Within DD-PBE0, O interstitial in low-density amorphous InGaZnO4 (5.24 g/cm³) (at a site where it rests at charge 0 as a peroxide ion, with O bonded to In at 2.18 Å, In at 2.21 Å, and O bonded to Ga at 1.96 Å, In at 2.22 Å) (remark: a learned potential made the glass; not checked against measurements, and a related check on crystals missed; one site in one model) is found to have a (2-/0) transition level below the conduction band of 1.86 eV and a (2-/0) transition level above the valence band of 1.95 eV.